Computed values

ZnAl2HfN4 (I-42m)
functional: RPA@r2SCAN
remark: doubtful: it includes the strain energy of another functional's geometry
energy of formation: -1.23 eV per atom

monoclinic Zn2Cd4S3Se3 (C2/m, no. 12)
functional: DFT (PBEsol)
density of states within about 0.4 eV of the Fermi level: 0.208 states/eV per atom

In3Al2Sb3As2 (Cm)
functional: DFT (PBEsol)
volume: 29.5 Å³ per atom

tetragonal vanadium cobalt nickel silicide V2CoNiSi2 (P-4m2, no. 115)
functional: DFT (PBEsol)
lattice constant a: 3.817 Å
lattice constant c: 5.401 Å
density: 5.818 g/cm³
mean distance to the nearest neighbour: 2.321 Å
shortest distance from Co to its first shell of neighbours: 2.311 Å
longest distance from Co to its first shell of neighbours: 2.346 Å